Calculated properties

When a surface Mo atom (bonded to O and 10 Mo, and to N of the adsorbate; 1.0 Å below the adsorbate-free surface's top heavy atom) beside intact adsorbed Sn(NMe2)4 on Mo(110) with one threefold-site O atom per two top-layer Mo atoms (2×1 periodicity) (adsorbed at an areal density of 0.89/nm²) is calculated with r2SCAN ΔSCF on r2SCAN+rVV10 geometries (remark: its lab check passed, but had no case like this), the binding energy of the Mo 3d5/2 photoemission line (zero at the Fermi level, calibrated using one measured line) is 228.12 eV, the XPS chemical shift of Mo 3d5/2 from the substrate component is 0.22 eV, the Mo 3d5/2 CLS in the initial-state approximation, relative to the substrate peak is 0.40 eV and the ΔBE_final(Mo 3d5/2) vs. substrate peak is -0.18 eV.